First-principles data

* Ba6 Cu1 Ni1 (P3̄1c): vdW-DF2 heat of formation -0.07 eV per atom